HSE run on magnesium zinc sulfide Mg₄ZnS₅ (I4/m, No. 87) finished: calculated direct gap Eg^dir = 3.24 eV